Simulation summary

ωB97M-V//r2SCAN+rVV10 run on amorphous Si3N4 with 4.3 NH2 and 4.3 NH per nm², reaction N-H* + HfCp(OMe)3 → N-Hf(C5H5)(OMe)2* + MeOH (HfCp(OMe)3 = (cyclopentadienyl)trimethoxohafnium) at a full inhibitor layer of acetylacetone (enol) (bound by Hacac + NH2* → C5H7O2* + NH3; 3.4 per nm²), 1.16 nm² cell (remark: not checked against measurements; from a constrained structure, not a true saddle; its edge-sharing tetrahedra may be unusually reactive; one patch of a glass that a learned potential made; the slab has a lower form) finished: apparent activation energy relative to the separated reactants = 3.49 eV, activation barrier relative to the adsorbed state = 4.42 eV, E_TS(inhibited) − E_TS(uninhibited), each at its best site = 4.10 eV
HSE run on tetragonal RhBaGe3 in I4mm, #107, cell and coordinates from the r²SCAN meta-GGA finished: average Fermi velocity = 7.48 ×10⁵ m/s
PBEsol + Boltzmann transport run on Al-terminated C2/m CuAl(001) with one adsorbed O atom per cell, cut with its top layer 0.22 Å above the next (Al) layer, termination variant 1, 146 Å² surface cell, cell with β = 125° (remark: the same calculation in r2SCAN missed its lab check on pure metals; the bare face reconstructs in this cell; includes a change of the whole surface's reconstruction) finished: 1 - p (0 for a specular surface) = 0.815, one surface's contribution to (ρ − ρ_0)d in a thick film, averaged over all current directions = 18.91 μΩ cm nm, (ρ_film − ρ_0)·t/2 for a thick film with two identical surfaces, j ∥ [010] = 12.34 μΩ cm nm, (ρ_film − ρ_0)·t/2 for a thick film with two identical surfaces, j ∥ [100] = 25.42 μΩ cm nm, per-defect diffuse scattering cross section = 37.6 Å², Δ(ρd) at 1 defect/nm², relative to the clean surface = 8.71 μΩ cm nm
PBEsol + Boltzmann transport run on Al/RhAl(110), CsCl-type substrate, one adsorbed Al atom per cell, slab cell with in-plane area A = 100 Å^2 (remark: the same calculation in r2SCAN missed its lab check on pure metals; a wider cell would probably scatter more) finished: 1 - p (0 for a specular surface) = 0.208, one surface's contribution to (ρ − ρ_0)d in a thick film, averaged over all current directions = 5.75 μΩ cm nm, (ρ_film − ρ_0)·t/2 for a thick film with two identical surfaces, j ∥ [001] = 6.54 μΩ cm nm, (ρ_film − ρ_0)·t/2 for a thick film with two identical surfaces, j ∥ [1-10] = 4.93 μΩ cm nm, per-defect diffuse scattering cross section = 10.6 Å², Δ(ρd) at 1 defect/nm², relative to the clean surface = 2.93 μΩ cm nm
r²SCAN run on an O vacancy near the interface of amorphous SiO2 on amorphous InGaZnO4, 5.6 Å into the amorphous SiO2 from interface 2, at a site bonded to 2 Si (remark: one site in one model; one charge is only metastable; the same calculation in HSE06 missed its lab check) finished: thermodynamic transition level ε(+1/0) relative to the valence band maximum of amorphous InGaZnO4 = -0.08 eV
HSE run on sapphire (aluminum oxide), silicon-on-aluminum substitution (remark: the host's gap may be too narrow; this method missed its lab check) finished: (1+/1-) level relative to the valence band maximum = 7.22 eV, (1+/1-) level's depth below the conduction band minimum = 0.89 eV
HSE06 ΔSCF run on cation-terminated In0.5Ga0.5As(001)/Al2O3 heterostructure, mean line of the regular In atoms inside the In0.5Ga0.5As in a stack (remark: one small model of the interface; the alloy is an ordered stand-in) finished: In 3d binding-energy shift from gaseous InCl3, with the solid referenced to the VBM of In0.5Ga0.5As and the gas to the vacuum level = -9.45 eV
CCSD(T)//ωB97X-D3(BJ) run on gas-phase dissociative ionization e⁻ + MoMeCl3 → MoCl3 + CH3⁺ + 2 e⁻ (remark: not checked against measurements) finished: reaction threshold energy from thermochemistry at 0 K = 12.05 eV
harmonic transition-state theory on rev-vdW-DF2 run on Al(CH3CH(CH2)CH3)(Cp)_ads → Al(Cp)_ads + CH3CH(CH2)CH3_ads on Al3Sc(111) (Al/Sc termination, Cp = cyclopentadienyl) (remark: this method missed its lab check on barriers) finished: log10 of the forward rate coefficient in s⁻¹ at 200 °C = 5.5, log10 of the forward rate coefficient in s⁻¹ at 300 °C = 6.7, log10 of the forward rate coefficient in s⁻¹ at 400 °C = 7.6, log10 of the reverse reaction rate per site in s⁻¹ at unit coverages and 300 °C = 6.2
r2SCAN+rVV10 run on amorphous Si40O70 cell representing SiOₓ at x = 1.75, reaction Si-Si + HF → Si-F + H-Si of one molecule with one Si-Si bond, at one 2.32 Å bond picked as typical, with the attacked Si bonded to 3 O and 1 Si, and the leaving Si to 2 O and 2 Si at angles of 106°, 106° and 117° to the bond, before the molecule comes (remark: the glass is a bond-switching model) finished: atoms-in-molecules (AIM) charge on the Si undergoing attack = 2.26 e, leaving Si Bader charge = 1.89 e
one-shot HSE06 on r2SCAN+rVV10 orbitals and geometries run on unsupported 8-cation-layer (011) slab cleaved from ferroelectric o-ZrO2 (Pca21), polar axis along c, 1×2 supercell, 1 O²⁻ transferred from the negative to the positive surface per 76 Å² (remark: not checked against measurements; rough, as the bare film leaves this phase) finished: total-energy difference from the pristine slab per charge pair introduced at the surfaces (negative = stabilizing) = 2.735 eV
HSE06 on r2SCAN geometries run on amorphous In-Ga-Zn oxide (In:Ga:Zn = 5:1:3), O atom (bonded to 3 In and 1 Zn; 3.56 Å from the defect) at an O vacancy holding one H (charge +1; as H on metal; the missing O was bonded to 2 In and 1 Zn; nearest metals In at 2.1 Å, In at 2.1 Å, Zn at 2.2 Å, In at 3.2 Å and Zn at 3.2 Å) (remark: such values missed their lab check; a learned potential made the glass) finished: oxygen-17 quadrupolar coupling C_Q = -1.31 MHz